According to RPBE//r²SCAN+rVV10, the reaction O-SiCl3* + NH3 → O-SiCl2(NH2)* + HCl (co-reactant's ligand exchange; following O-H* + SiCl4 → O-SiCl3* + HCl; the grafted Si is bonded to one O of the surface) on hydroxylated α-cristobalite SiO₂(101) with 4.9 single silanols per nm² (surface cell area 1.63 nm²) (remark: not checked against measurements; that state lies past the path's highest saddle) has an E_ads before reaction (negative = bound) of -0.11 eV.

According to RPBE//r²SCAN+rVV10, the reaction BH3(g) → BH2* + H* (dissociative adsorption) at the two atoms of one dimer (bare Si and bare Si) on 2×1-reconstructed clean Si(001) surface at −3.0% biaxial in-plane strain (surface cell area 2.22 nm²) (remark: not checked against measurements) has an E_ads before reaction (negative = bound) of -1.55 eV and an energy of the product relative to the separated reactants of -1.52 eV.

According to ωB97M-V//r²SCAN+rVV10, the reaction Si-H* + ZnEt2 → Si-ZnEt* + C2H6 (ligand exchange on a hydrogen-ended surface) on Si₀.₅Ge₀.₅(100)-(2×1) slab whose dimer atoms each carry one H (surface cell area 1.22 nm²) (remark: not checked against measurements; one random arrangement of the alloy) has an E_ads before reaction (negative = bound) of -0.59 eV, a net reaction energy including product desorption, from separated reactants to separated products of -1.07 eV, a reaction energy to the adsorbed product state, referenced to the separated reactants, before desorption of -1.36 eV and a product desorption energy of 0.29 eV.

According to r²SCAN+rVV10, the etch step (*Ge)GeF3 + HF(g) → *GeH + GeF4(g) (HF breaking the last Ge-Ge back bond; once the site has reacted with 2 HF) on Ge(111), with one H on each top Ge atom (1.25 nm² cell) (remark: not checked against measurements) has an adsorption energy E_ads before reaction (negative = exothermic) of -0.41 eV and a ΔE_rxn (separated reactants → separated products, best site found) of 0.21 eV.